crystal & space group & functional & gravimetric H2 uptake in the first step [%] \\
\hline
Zr4Ir & I4/m & r²SCAN & 0.36 \\
Zr5Mn & Cmmm & r²SCAN & 0.89 \\
Zr7Ir3 & P63mc & r²SCAN & 0.08 \\
Sc3Ni3Ga & Cmcm & r²SCAN & 0.53 \\
Sc6Ni2Si & Immm & r²SCAN & 0.16 \\
MgZr2Ag & P4mm & r²SCAN & 0.64 \\